First-principles data

r²SCAN+rVV10 with HSE06 band edges gives a Sc substitutional on Mg in wurtzite magnesium telluride a (0/+) level relative to the valence band maximum of 2.45 eV and a (0/+) level's depth below the conduction band minimum of 0.92 eV.